Relaxed structures from a DFT study of these cases:
- a 2-atom Mn cluster on Rh(111)
- a single Mn adatom on Rh(111)
- a 3-atom Mn cluster on Rh(111)
- a 4-atom Mn cluster on Rh(111)
- a 5-atom Mn cluster on Rh(111)
- a 6-atom Mn cluster on Rh(111)

They can include metastable forms and reference structures, such as a clean host or a free molecule. Learned potentials proposed many of the starting structures, and made any amorphous part.

A slab (Mn3Rh64, net moment 4.4 μB), relaxed in RPBE with the first 32 atoms held:
67
Lattice="10.9002 0 0 5.4501 9.4399 0 0 0 25.5347" pbc="T T F"
Rh 1.362 0.787 2.035
Rh 4.088 0.787 2.035
Rh 6.812 0.787 2.035
Rh 9.538 0.787 2.035
Rh 2.725 3.147 2.035
Rh 5.45 3.147 2.035
Rh 8.175 3.147 2.035
Rh 10.9 3.147 2.035
Rh 4.088 5.506 2.035
Rh 6.812 5.506 2.035
Rh 9.538 5.506 2.035
Rh 12.262 5.506 2.035
Rh 5.45 7.866 2.035
Rh 8.175 7.866 2.035
Rh 10.9 7.866 2.035
Rh 13.625 7.866 2.035
Rh 2.725 1.573 4.259
Rh 5.45 1.573 4.259
Rh 8.175 1.573 4.259
Rh 10.9 1.573 4.259
Rh 4.088 3.933 4.259
Rh 6.812 3.933 4.259
Rh 9.538 3.933 4.259
Rh 12.262 3.933 4.259
Rh 5.45 6.293 4.259
Rh 8.175 6.293 4.259
Rh 10.9 6.293 4.259
Rh 13.625 6.293 4.259
Rh 6.812 8.653 4.259
Rh 9.538 8.653 4.259
Rh 12.262 8.653 4.259
Rh 14.988 8.653 4.259
Rh 4.088 2.361 6.44
Rh 6.818 2.357 6.442
Rh 12.257 2.357 6.442
Rh 5.451 4.727 6.442
Rh 13.624 4.726 6.442
Rh 6.806 7.083 6.444
Rh 12.269 7.083 6.444
Rh 8.172 9.435 6.439
Rh 10.904 9.435 6.439
Rh 9.538 2.347 6.454
Rh 8.171 4.715 6.452
Rh 10.904 4.715 6.452
Rh 9.538 7.083 6.452
Rh 14.988 7.091 6.453
Rh 13.634 9.436 6.451
Rh 16.342 9.436 6.451
Rh 4.088 0.786 8.634
Rh 2.727 3.149 8.636
Rh 5.449 3.149 8.636
Rh 8.171 3.153 8.645
Rh 10.905 3.153 8.646
Rh 6.822 5.495 8.645
Rh 9.538 5.503 8.635
Rh 12.254 5.495 8.645
Rh 8.188 7.863 8.645
Rh 10.888 7.863 8.645
Rh 1.418 0.816 8.66
Rh 6.758 0.816 8.659
Rh 9.538 0.833 8.71
Rh 4.088 5.453 8.675
Rh 5.501 7.839 8.686
Rh 13.575 7.838 8.685
Mn 0.112 0.026 10.646
Mn 8.065 0.023 10.649
Mn 4.086 7.066 10.632

A slab (Mn4Rh64, net moment 0.2 μB), relaxed in PBEsol with the first 32 atoms held:
68
Lattice="10.692 0 0 5.346 9.2596 0 0 0 25.047" pbc="T T F"
Rh 1.336 0.772 1.996
Rh 4.01 0.772 1.996
Rh 6.682 0.772 1.996
Rh 9.356 0.772 1.996
Rh 2.673 3.087 1.996
Rh 5.346 3.087 1.996
Rh 8.019 3.087 1.996
Rh 10.692 3.087 1.996
Rh 4.01 5.401 1.996
Rh 6.682 5.401 1.996
Rh 9.356 5.401 1.996
Rh 12.028 5.401 1.996
Rh 5.346 7.716 1.996
Rh 8.019 7.716 1.996
Rh 10.692 7.716 1.996
Rh 13.365 7.716 1.996
Rh 2.673 1.543 4.178
Rh 5.346 1.543 4.178
Rh 8.019 1.543 4.178
Rh 10.692 1.543 4.178
Rh 4.01 3.858 4.178
Rh 6.682 3.858 4.178
Rh 9.356 3.858 4.178
Rh 12.028 3.858 4.178
Rh 5.346 6.173 4.178
Rh 8.019 6.173 4.178
Rh 10.692 6.173 4.178
Rh 13.365 6.173 4.178
Rh 6.682 8.488 4.178
Rh 9.356 8.488 4.178
Rh 12.028 8.488 4.178
Rh 14.702 8.488 4.178
Rh 4.009 2.315 6.325
Rh 6.689 2.314 6.326
Rh 9.358 2.313 6.327
Rh 12.023 2.313 6.327
Rh 5.348 4.636 6.326
Rh 8.021 4.631 6.339
Rh 10.698 4.633 6.334
Rh 13.368 4.64 6.328
Rh 6.683 6.948 6.327
Rh 9.361 6.948 6.333
Rh 12.033 6.947 6.332
Rh 14.7 6.949 6.329
Rh 8.015 9.256 6.327
Rh 10.702 9.257 6.329
Rh 13.368 9.256 6.329
Rh 16.029 9.254 6.333
Rh 1.373 0.792 8.516
Rh 4.003 0.774 8.478
Rh 6.633 0.811 8.519
Rh 9.35 0.835 8.521
Rh 2.672 3.079 8.478
Rh 5.346 3.087 8.475
Rh 8.016 3.102 8.486
Rh 10.694 3.096 8.486
Rh 4.019 5.339 8.519
Rh 12.025 5.349 8.516
Rh 6.695 5.391 8.486
Rh 9.357 5.402 8.491
Rh 5.398 7.68 8.521
Rh 8.028 7.713 8.486
Rh 10.645 7.739 8.516
Rh 13.368 7.718 8.5
Mn 7.962 0.036 10.445
Mn 4.012 6.878 10.446
Mn 12.019 6.939 10.412
Mn 15.986 9.23 10.409

A slab (Mn4Rh64, net moment 8 μB), relaxed in PBEsol with the first 32 atoms held:
68
Lattice="10.692 0 0 5.346 9.2596 0 0 0 25.047" pbc="T T F"
Rh 1.336 0.772 1.996
Rh 4.01 0.772 1.996
Rh 6.682 0.772 1.996
Rh 9.356 0.772 1.996
Rh 2.673 3.087 1.996
Rh 5.346 3.087 1.996
Rh 8.019 3.087 1.996
Rh 10.692 3.087 1.996
Rh 4.01 5.401 1.996
Rh 6.682 5.401 1.996
Rh 9.356 5.401 1.996
Rh 12.028 5.401 1.996
Rh 5.346 7.716 1.996
Rh 8.019 7.716 1.996
Rh 10.692 7.716 1.996
Rh 13.365 7.716 1.996
Rh 2.673 1.543 4.178
Rh 5.346 1.543 4.178
Rh 8.019 1.543 4.178
Rh 10.692 1.543 4.178
Rh 4.01 3.858 4.178
Rh 6.682 3.858 4.178
Rh 9.356 3.858 4.178
Rh 12.028 3.858 4.178
Rh 5.346 6.173 4.178
Rh 8.019 6.173 4.178
Rh 10.692 6.173 4.178
Rh 13.365 6.173 4.178
Rh 6.682 8.488 4.178
Rh 9.356 8.488 4.178
Rh 12.028 8.488 4.178
Rh 14.702 8.488 4.178
Rh 4.01 2.315 6.325
Rh 6.686 2.312 6.329
Rh 9.351 2.312 6.328
Rh 12.027 2.315 6.325
Rh 5.346 4.635 6.329
Rh 8.019 4.63 6.344
Rh 10.692 4.635 6.328
Rh 13.365 4.642 6.324
Rh 6.678 6.942 6.328
Rh 9.36 6.942 6.328
Rh 12.034 6.948 6.333
Rh 14.696 6.948 6.334
Rh 8.019 9.258 6.325
Rh 10.702 9.253 6.325
Rh 13.365 9.253 6.334
Rh 16.027 9.253 6.324
Rh 1.345 0.776 8.476
Rh 4 0.776 8.476
Rh 6.629 0.812 8.514
Rh 9.408 0.812 8.513
Rh 2.673 3.076 8.476
Rh 5.348 3.087 8.477
Rh 8.018 3.089 8.494
Rh 10.689 3.087 8.477
Rh 4.018 5.335 8.514
Rh 12.018 5.335 8.513
Rh 6.684 5.4 8.494
Rh 9.352 5.399 8.494
Rh 5.408 7.742 8.513
Rh 8.018 7.713 8.477
Rh 10.629 7.741 8.513
Rh 13.364 7.716 8.508
Mn 8.018 0.138 10.375
Mn 4.129 6.874 10.374
Mn 11.906 6.873 10.374
Mn 13.363 7.713 12.043

A slab (Mn4Rh64, net moment 8.1 μB), relaxed in PBEsol with the first 32 atoms held:
68
Lattice="10.692 0 0 5.346 9.2596 0 0 0 25.047" pbc="T T F"
Rh 1.336 0.772 1.996
Rh 4.01 0.772 1.996
Rh 6.682 0.772 1.996
Rh 9.356 0.772 1.996
Rh 2.673 3.087 1.996
Rh 5.346 3.087 1.996
Rh 8.019 3.087 1.996
Rh 10.692 3.087 1.996
Rh 4.01 5.401 1.996
Rh 6.682 5.401 1.996
Rh 9.356 5.401 1.996
Rh 12.028 5.401 1.996
Rh 5.346 7.716 1.996
Rh 8.019 7.716 1.996
Rh 10.692 7.716 1.996
Rh 13.365 7.716 1.996
Rh 2.673 1.543 4.178
Rh 5.346 1.543 4.178
Rh 8.019 1.543 4.178
Rh 10.692 1.543 4.178
Rh 4.01 3.858 4.178
Rh 6.682 3.858 4.178
Rh 9.356 3.858 4.178
Rh 12.028 3.858 4.178
Rh 5.346 6.173 4.178
Rh 8.019 6.173 4.178
Rh 10.692 6.173 4.178
Rh 13.365 6.173 4.178
Rh 6.682 8.488 4.178
Rh 9.356 8.488 4.178
Rh 12.028 8.488 4.178
Rh 14.702 8.488 4.178
Rh 4.009 2.314 6.322
Rh 6.687 2.314 6.325
Rh 9.355 2.309 6.332
Rh 12.023 2.314 6.324
Rh 5.347 4.634 6.325
Rh 8.014 4.627 6.334
Rh 10.695 4.628 6.335
Rh 13.362 4.634 6.324
Rh 6.678 6.947 6.332
Rh 9.355 6.948 6.335
Rh 12.033 6.947 6.33
Rh 14.701 6.955 6.335
Rh 8.016 9.255 6.323
Rh 10.694 9.255 6.324
Rh 13.374 9.254 6.335
Rh 16.029 9.254 6.334
Rh 1.394 0.805 8.507
Rh 4.009 0.77 8.475
Rh 6.623 0.803 8.508
Rh 9.356 0.825 8.527
Rh 2.671 3.086 8.475
Rh 5.346 3.086 8.475
Rh 8.015 3.096 8.486
Rh 10.694 3.097 8.486
Rh 4.007 5.334 8.508
Rh 6.689 5.393 8.486
Rh 9.354 5.4 8.475
Rh 12.019 5.391 8.486
Rh 5.393 7.69 8.527
Rh 8.029 7.713 8.486
Rh 10.679 7.713 8.486
Rh 13.316 7.688 8.528
Mn 0.105 0.061 10.397
Mn 7.914 0.066 10.396
Mn 4.013 6.821 10.395
Mn 14.698 8.483 12.109

A slab (Mn4Rh64, net moment 2.4 μB), relaxed in r2SCAN+rVV10 with the first 32 atoms held:
68
Lattice="10.7147 0 0 5.3573 9.2792 0 0 0 25.1" pbc="T T F"
Rh 1.339 0.774 2
Rh 4.019 0.774 2
Rh 6.696 0.774 2
Rh 9.376 0.774 2
Rh 2.679 3.093 2
Rh 5.357 3.093 2
Rh 8.036 3.093 2
Rh 10.715 3.093 2
Rh 4.019 5.412 2
Rh 6.696 5.412 2
Rh 9.376 5.412 2
Rh 12.054 5.412 2
Rh 5.357 7.732 2
Rh 8.036 7.732 2
Rh 10.715 7.732 2
Rh 13.393 7.732 2
Rh 2.679 1.546 4.187
Rh 5.357 1.546 4.187
Rh 8.036 1.546 4.187
Rh 10.715 1.546 4.187
Rh 4.019 3.866 4.187
Rh 6.696 3.866 4.187
Rh 9.376 3.866 4.187
Rh 12.054 3.866 4.187
Rh 5.357 6.186 4.187
Rh 8.036 6.186 4.187
Rh 10.715 6.186 4.187
Rh 13.393 6.186 4.187
Rh 6.696 8.506 4.187
Rh 9.376 8.506 4.187
Rh 12.054 8.506 4.187
Rh 14.733 8.506 4.187
Rh 4.019 2.32 6.343
Rh 6.705 2.32 6.34
Rh 9.376 2.318 6.345
Rh 12.047 2.322 6.337
Rh 5.362 4.647 6.339
Rh 13.395 4.65 6.333
Rh 6.695 6.96 6.345
Rh 12.059 6.962 6.346
Rh 8.035 9.272 6.337
Rh 10.724 9.276 6.334
Rh 16.06 9.272 6.347
Rh 8.037 4.64 6.364
Rh 10.716 4.642 6.353
Rh 9.378 6.959 6.353
Rh 14.728 6.967 6.358
Rh 13.398 9.271 6.358
Rh 1.393 0.804 8.51
Rh 4.016 0.777 8.501
Rh 6.647 0.807 8.531
Rh 2.681 3.089 8.501
Rh 5.358 3.093 8.502
Rh 8.033 3.102 8.515
Rh 10.716 3.093 8.515
Rh 4.023 5.352 8.53
Rh 6.703 5.405 8.515
Rh 9.377 5.414 8.529
Rh 12.053 5.351 8.519
Rh 8.037 7.733 8.515
Rh 10.66 7.762 8.519
Rh 9.377 0.823 8.552
Rh 5.401 7.708 8.551
Rh 13.382 7.726 8.57
Mn 0.082 0.047 10.485
Mn 7.956 0.102 10.547
Mn 4.066 6.839 10.547
Mn 11.896 6.869 10.486

A slab (Mn4Rh64, net moment 0.2 μB), relaxed in RPBE with the first 32 atoms held:
68
Lattice="10.9002 0 0 5.4501 9.4399 0 0 0 25.5347" pbc="T T F"
Rh 1.362 0.787 2.035
Rh 4.088 0.787 2.035
Rh 6.812 0.787 2.035
Rh 9.538 0.787 2.035
Rh 2.725 3.147 2.035
Rh 5.45 3.147 2.035
Rh 8.175 3.147 2.035
Rh 10.9 3.147 2.035
Rh 4.088 5.506 2.035
Rh 6.812 5.506 2.035
Rh 9.538 5.506 2.035
Rh 12.262 5.506 2.035
Rh 5.45 7.866 2.035
Rh 8.175 7.866 2.035
Rh 10.9 7.866 2.035
Rh 13.625 7.866 2.035
Rh 2.725 1.573 4.259
Rh 5.45 1.573 4.259
Rh 8.175 1.573 4.259
Rh 10.9 1.573 4.259
Rh 4.088 3.933 4.259
Rh 6.812 3.933 4.259
Rh 9.538 3.933 4.259
Rh 12.262 3.933 4.259
Rh 5.45 6.293 4.259
Rh 8.175 6.293 4.259
Rh 10.9 6.293 4.259
Rh 13.625 6.293 4.259
Rh 6.812 8.653 4.259
Rh 9.538 8.653 4.259
Rh 12.262 8.653 4.259
Rh 14.988 8.653 4.259
Rh 4.087 2.359 6.442
Rh 6.82 2.357 6.443
Rh 9.539 2.356 6.444
Rh 12.255 2.359 6.441
Rh 5.451 4.727 6.443
Rh 13.627 4.731 6.442
Rh 6.81 7.083 6.444
Rh 8.171 9.434 6.441
Rh 10.911 9.436 6.442
Rh 8.176 4.72 6.461
Rh 10.904 4.723 6.452
Rh 9.542 7.082 6.452
Rh 12.269 7.083 6.455
Rh 14.983 7.087 6.456
Rh 13.629 9.432 6.455
Rh 16.338 9.433 6.454
Rh 4.081 0.789 8.635
Rh 2.724 3.139 8.635
Rh 5.449 3.145 8.632
Rh 8.171 3.159 8.646
Rh 10.902 3.153 8.645
Rh 6.821 5.497 8.646
Rh 8.181 7.865 8.645
Rh 1.404 0.81 8.671
Rh 6.759 0.826 8.679
Rh 9.536 0.848 8.694
Rh 4.095 5.439 8.679
Rh 9.539 5.507 8.653
Rh 12.258 5.452 8.676
Rh 5.502 7.835 8.695
Rh 10.85 7.89 8.674
Rh 13.622 7.864 8.696
Mn 0 0.001 10.642
Mn 12.202 7.049 10.648
Mn 8.101 0.082 10.677
Mn 4.122 6.972 10.676

A slab (Mn4Rh64, net moment 11.5 μB), relaxed in r2SCAN+rVV10 with the first 32 atoms held:
68
Lattice="10.7147 0 0 5.3573 9.2792 0 0 0 25.1" pbc="T T F"
Rh 1.339 0.774 2
Rh 4.019 0.774 2
Rh 6.696 0.774 2
Rh 9.376 0.774 2
Rh 2.679 3.093 2
Rh 5.357 3.093 2
Rh 8.036 3.093 2
Rh 10.715 3.093 2
Rh 4.019 5.412 2
Rh 6.696 5.412 2
Rh 9.376 5.412 2
Rh 12.054 5.412 2
Rh 5.357 7.732 2
Rh 8.036 7.732 2
Rh 10.715 7.732 2
Rh 13.393 7.732 2
Rh 2.679 1.546 4.187
Rh 5.357 1.546 4.187
Rh 8.036 1.546 4.187
Rh 10.715 1.546 4.187
Rh 4.019 3.866 4.187
Rh 6.696 3.866 4.187
Rh 9.376 3.866 4.187
Rh 12.054 3.866 4.187
Rh 5.357 6.186 4.187
Rh 8.036 6.186 4.187
Rh 10.715 6.186 4.187
Rh 13.393 6.186 4.187
Rh 6.696 8.506 4.187
Rh 9.376 8.506 4.187
Rh 12.054 8.506 4.187
Rh 14.733 8.506 4.187
Rh 4.019 2.32 6.343
Rh 6.701 2.318 6.346
Rh 9.371 2.318 6.346
Rh 12.053 2.32 6.343
Rh 5.358 4.644 6.346
Rh 10.714 4.644 6.346
Rh 13.393 4.647 6.33
Rh 6.693 6.956 6.346
Rh 9.379 6.956 6.346
Rh 8.036 9.278 6.343
Rh 10.722 9.275 6.33
Rh 16.065 9.275 6.33
Rh 8.036 4.639 6.366
Rh 12.062 6.964 6.356
Rh 14.725 6.964 6.356
Rh 13.393 9.27 6.356
Rh 1.343 0.775 8.5
Rh 4.014 0.775 8.5
Rh 6.647 0.804 8.519
Rh 9.425 0.804 8.52
Rh 2.679 3.088 8.5
Rh 5.361 3.095 8.506
Rh 8.036 3.09 8.526
Rh 10.711 3.095 8.506
Rh 4.02 5.354 8.519
Rh 6.694 5.414 8.526
Rh 9.378 5.414 8.526
Rh 12.052 5.354 8.519
Rh 8.036 7.729 8.506
Rh 5.409 7.761 8.519
Rh 10.663 7.76 8.519
Rh 13.394 7.732 8.596
Mn 8.036 0.245 10.502
Mn 4.234 6.834 10.502
Mn 11.84 6.835 10.501
Mn 13.395 7.729 12.452

A slab (Mn4Rh64, net moment 8.9 μB), relaxed in RPBE with the first 32 atoms held:
68
Lattice="10.9002 0 0 5.4501 9.4399 0 0 0 25.5347" pbc="T T F"
Rh 1.362 0.787 2.035
Rh 4.088 0.787 2.035
Rh 6.812 0.787 2.035
Rh 9.538 0.787 2.035
Rh 2.725 3.147 2.035
Rh 5.45 3.147 2.035
Rh 8.175 3.147 2.035
Rh 10.9 3.147 2.035
Rh 4.088 5.506 2.035
Rh 6.812 5.506 2.035
Rh 9.538 5.506 2.035
Rh 12.262 5.506 2.035
Rh 5.45 7.866 2.035
Rh 8.175 7.866 2.035
Rh 10.9 7.866 2.035
Rh 13.625 7.866 2.035
Rh 2.725 1.573 4.259
Rh 5.45 1.573 4.259
Rh 8.175 1.573 4.259
Rh 10.9 1.573 4.259
Rh 4.088 3.933 4.259
Rh 6.812 3.933 4.259
Rh 9.538 3.933 4.259
Rh 12.262 3.933 4.259
Rh 5.45 6.293 4.259
Rh 8.175 6.293 4.259
Rh 10.9 6.293 4.259
Rh 13.625 6.293 4.259
Rh 6.812 8.653 4.259
Rh 9.538 8.653 4.259
Rh 12.262 8.653 4.259
Rh 14.988 8.653 4.259
Rh 4.089 2.361 6.442
Rh 6.817 2.356 6.445
Rh 9.533 2.356 6.445
Rh 12.262 2.361 6.441
Rh 5.449 4.725 6.445
Rh 10.901 4.725 6.445
Rh 13.625 4.732 6.44
Rh 6.807 7.078 6.445
Rh 9.543 7.078 6.445
Rh 8.175 9.438 6.441
Rh 10.911 9.433 6.44
Rh 16.339 9.433 6.44
Rh 8.175 4.72 6.463
Rh 12.27 7.084 6.455
Rh 14.981 7.084 6.455
Rh 13.625 9.431 6.455
Rh 1.369 0.79 8.634
Rh 4.081 0.79 8.634
Rh 2.725 3.139 8.634
Rh 5.452 3.148 8.635
Rh 10.898 3.148 8.636
Rh 8.175 7.864 8.636
Rh 6.764 0.827 8.675
Rh 9.586 0.826 8.675
Rh 8.175 3.148 8.654
Rh 4.098 5.445 8.675
Rh 12.253 5.444 8.675
Rh 6.815 5.505 8.654
Rh 9.536 5.505 8.654
Rh 5.509 7.888 8.676
Rh 10.841 7.889 8.675
Rh 13.625 7.867 8.695
Mn 8.175 0.166 10.63
Mn 4.228 6.998 10.632
Mn 12.118 6.996 10.631
Mn 13.619 7.87 12.542

A slab (Mn5Rh64, net moment 4 μB), relaxed in PBEsol with the first 32 atoms held:
69
Lattice="10.692 0 0 5.346 9.2596 0 0 0 25.047" pbc="T T F"
Rh 1.336 0.772 1.996
Rh 4.01 0.772 1.996
Rh 6.682 0.772 1.996
Rh 9.356 0.772 1.996
Rh 2.673 3.087 1.996
Rh 5.346 3.087 1.996
Rh 8.019 3.087 1.996
Rh 10.692 3.087 1.996
Rh 4.01 5.401 1.996
Rh 6.682 5.401 1.996
Rh 9.356 5.401 1.996
Rh 12.028 5.401 1.996
Rh 5.346 7.716 1.996
Rh 8.019 7.716 1.996
Rh 10.692 7.716 1.996
Rh 13.365 7.716 1.996
Rh 2.673 1.543 4.178
Rh 5.346 1.543 4.178
Rh 8.019 1.543 4.178
Rh 10.692 1.543 4.178
Rh 4.01 3.858 4.178
Rh 6.682 3.858 4.178
Rh 9.356 3.858 4.178
Rh 12.028 3.858 4.178
Rh 5.346 6.173 4.178
Rh 8.019 6.173 4.178
Rh 10.692 6.173 4.178
Rh 13.365 6.173 4.178
Rh 6.682 8.488 4.178
Rh 9.356 8.488 4.178
Rh 12.028 8.488 4.178
Rh 14.702 8.488 4.178
Rh 0.007 0.003 6.335
Rh 2.675 0.007 6.329
Rh 5.348 0.002 6.33
Rh 8.023 0 6.338
Rh 1.341 2.32 6.331
Rh 4.012 2.316 6.321
Rh 6.687 2.321 6.331
Rh 9.362 2.323 6.341
Rh 2.671 4.624 6.332
Rh 5.338 4.626 6.336
Rh 8.018 4.622 6.33
Rh 10.699 4.627 6.337
Rh 4.011 6.939 6.331
Rh 6.677 6.941 6.328
Rh 9.359 6.945 6.323
Rh 12.031 6.941 6.327
Rh 1.339 0.724 8.525
Rh 4.019 0.712 8.516
Rh 6.696 0.761 8.488
Rh 9.354 0.764 8.488
Rh 5.399 3.049 8.518
Rh 2.691 3.08 8.492
Rh 8.027 3.084 8.499
Rh 10.658 3.058 8.544
Rh 6.706 5.422 8.523
Rh 9.307 5.435 8.501
Rh 4.002 5.458 8.543
Rh 12.021 5.461 8.534
Rh 5.346 7.723 8.488
Rh 8.014 7.713 8.48
Rh 10.69 7.723 8.486
Rh 13.366 7.738 8.484
Mn 5.288 4.578 10.423
Mn 10.624 4.677 10.424
Mn 4.035 2.231 10.451
Mn 1.403 2.288 10.46
Mn 13.289 4.602 10.469

A slab (Mn5Rh64, net moment 4 μB), relaxed in PBEsol with the first 32 atoms held:
69
Lattice="10.692 0 0 5.346 9.2596 0 0 0 25.047" pbc="T T F"
Rh 1.336 0.772 1.996
Rh 4.01 0.772 1.996
Rh 6.682 0.772 1.996
Rh 9.356 0.772 1.996
Rh 2.673 3.087 1.996
Rh 5.346 3.087 1.996
Rh 8.019 3.087 1.996
Rh 10.692 3.087 1.996
Rh 4.01 5.401 1.996
Rh 6.682 5.401 1.996
Rh 9.356 5.401 1.996
Rh 12.028 5.401 1.996
Rh 5.346 7.716 1.996
Rh 8.019 7.716 1.996
Rh 10.692 7.716 1.996
Rh 13.365 7.716 1.996
Rh 2.673 1.543 4.178
Rh 5.346 1.543 4.178
Rh 8.019 1.543 4.178
Rh 10.692 1.543 4.178
Rh 4.01 3.858 4.178
Rh 6.682 3.858 4.178
Rh 9.356 3.858 4.178
Rh 12.028 3.858 4.178
Rh 5.346 6.173 4.178
Rh 8.019 6.173 4.178
Rh 10.692 6.173 4.178
Rh 13.365 6.173 4.178
Rh 6.682 8.488 4.178
Rh 9.356 8.488 4.178
Rh 12.028 8.488 4.178
Rh 14.702 8.488 4.178
Rh 0.006 0.003 6.335
Rh 2.675 0.007 6.329
Rh 5.348 0.001 6.33
Rh 8.022 0 6.338
Rh 1.34 2.319 6.33
Rh 4.011 2.316 6.321
Rh 6.687 2.32 6.331
Rh 9.362 2.323 6.341
Rh 2.671 4.623 6.332
Rh 5.337 4.626 6.335
Rh 8.017 4.622 6.33
Rh 10.698 4.627 6.337
Rh 4.01 6.939 6.331
Rh 6.677 6.941 6.328
Rh 9.359 6.945 6.323
Rh 12.03 6.941 6.327
Rh 1.338 0.723 8.524
Rh 4.018 0.711 8.518
Rh 6.695 0.761 8.488
Rh 9.353 0.764 8.489
Rh 5.398 3.049 8.517
Rh 2.689 3.079 8.491
Rh 8.025 3.084 8.501
Rh 10.658 3.057 8.543
Rh 6.706 5.422 8.524
Rh 9.308 5.434 8.502
Rh 4 5.457 8.541
Rh 12.021 5.46 8.534
Rh 5.346 7.722 8.487
Rh 8.014 7.712 8.48
Rh 10.69 7.722 8.486
Rh 13.365 7.738 8.484
Mn 4.033 2.235 10.449
Mn 5.289 4.581 10.421
Mn 10.623 4.674 10.423
Mn 1.399 2.28 10.459
Mn 13.289 4.602 10.468

A slab (Mn5Rh64, net moment 4.4 μB), relaxed in PBEsol with the first 32 atoms held:
69
Lattice="10.692 0 0 5.346 9.2596 0 0 0 25.047" pbc="T T F"
Rh 1.336 0.772 1.996
Rh 4.01 0.772 1.996
Rh 6.682 0.772 1.996
Rh 9.356 0.772 1.996
Rh 2.673 3.087 1.996
Rh 5.346 3.087 1.996
Rh 8.019 3.087 1.996
Rh 10.692 3.087 1.996
Rh 4.01 5.401 1.996
Rh 6.682 5.401 1.996
Rh 9.356 5.401 1.996
Rh 12.028 5.401 1.996
Rh 5.346 7.716 1.996
Rh 8.019 7.716 1.996
Rh 10.692 7.716 1.996
Rh 13.365 7.716 1.996
Rh 2.673 1.543 4.178
Rh 5.346 1.543 4.178
Rh 8.019 1.543 4.178
Rh 10.692 1.543 4.178
Rh 4.01 3.858 4.178
Rh 6.682 3.858 4.178
Rh 9.356 3.858 4.178
Rh 12.028 3.858 4.178
Rh 5.346 6.173 4.178
Rh 8.019 6.173 4.178
Rh 10.692 6.173 4.178
Rh 13.365 6.173 4.178
Rh 6.682 8.488 4.178
Rh 9.356 8.488 4.178
Rh 12.028 8.488 4.178
Rh 14.702 8.488 4.178
Rh 4.012 2.313 6.327
Rh 6.69 2.311 6.33
Rh 9.356 2.316 6.325
Rh 12.024 2.312 6.329
Rh 5.35 4.637 6.328
Rh 8.015 4.631 6.334
Rh 10.692 4.63 6.341
Rh 13.365 4.635 6.329
Rh 4.01 6.947 6.327
Rh 6.682 6.946 6.331
Rh 9.352 6.947 6.333
Rh 12.028 6.944 6.326
Rh 5.345 9.257 6.327
Rh 8.015 9.253 6.328
Rh 10.699 9.255 6.331
Rh 13.376 9.253 6.328
Rh 1.397 0.81 8.523
Rh 4.021 0.77 8.481
Rh 6.665 0.782 8.528
Rh 9.348 0.838 8.511
Rh 2.678 3.084 8.478
Rh 5.354 3.079 8.481
Rh 8.017 3.1 8.487
Rh 10.698 3.098 8.492
Rh 4.005 5.332 8.522
Rh 6.69 5.372 8.526
Rh 9.356 5.401 8.49
Rh 12.02 5.391 8.49
Rh 5.338 7.718 8.478
Rh 8.05 7.727 8.523
Rh 10.679 7.712 8.488
Rh 13.304 7.69 8.515
Mn 10.733 0.094 10.389
Mn 14.636 6.857 10.4
Mn 6.609 7.004 10.482
Mn 13.449 9.22 10.482
Mn 4.713 8.1 12.205

A slab (Mn5Rh64, net moment 7.6 μB), relaxed in r2SCAN+rVV10 with the first 32 atoms held:
69
Lattice="10.7147 0 0 5.3573 9.2792 0 0 0 25.1" pbc="T T F"
Rh 1.339 0.774 2
Rh 4.019 0.774 2
Rh 6.696 0.774 2
Rh 9.376 0.774 2
Rh 2.679 3.093 2
Rh 5.357 3.093 2
Rh 8.036 3.093 2
Rh 10.715 3.093 2
Rh 4.019 5.412 2
Rh 6.696 5.412 2
Rh 9.376 5.412 2
Rh 12.054 5.412 2
Rh 5.357 7.732 2
Rh 8.036 7.732 2
Rh 10.715 7.732 2
Rh 13.393 7.732 2
Rh 2.679 1.546 4.187
Rh 5.357 1.546 4.187
Rh 8.036 1.546 4.187
Rh 10.715 1.546 4.187
Rh 4.019 3.866 4.187
Rh 6.696 3.866 4.187
Rh 9.376 3.866 4.187
Rh 12.054 3.866 4.187
Rh 5.357 6.186 4.187
Rh 8.036 6.186 4.187
Rh 10.715 6.186 4.187
Rh 13.393 6.186 4.187
Rh 6.696 8.506 4.187
Rh 9.376 8.506 4.187
Rh 12.054 8.506 4.187
Rh 14.733 8.506 4.187
Rh 2.68 0.009 6.334
Rh 5.362 0.003 6.346
Rh 4.019 2.324 6.346
Rh 5.348 4.635 6.348
Rh 8.036 4.627 6.332
Rh 10.725 4.637 6.349
Rh 4.016 6.955 6.347
Rh 6.69 6.962 6.336
Rh 9.381 6.963 6.333
Rh 12.059 6.955 6.345
Rh 0.002 0.004 6.354
Rh 1.345 2.328 6.352
Rh 6.7 2.322 6.35
Rh 9.379 2.325 6.361
Rh 2.678 4.628 6.367
Rh 13.396 9.277 6.363
Rh 1.339 0.717 8.528
Rh 4.023 0.714 8.529
Rh 6.707 0.765 8.518
Rh 9.373 0.767 8.522
Rh 5.405 3.068 8.543
Rh 8.037 3.099 8.528
Rh 6.738 5.444 8.513
Rh 9.324 5.45 8.497
Rh 5.358 7.733 8.514
Rh 8.035 7.734 8.499
Rh 10.713 7.735 8.511
Rh 13.393 7.745 8.512
Rh 2.689 3.078 8.558
Rh 10.672 3.075 8.561
Rh 4.019 5.461 8.57
Rh 12.044 5.459 8.572
Mn 4.116 2.171 10.55
Mn 11.985 2.205 10.536
Mn 5.448 4.666 10.495
Mn 10.528 4.721 10.507
Mn 13.338 4.677 10.583
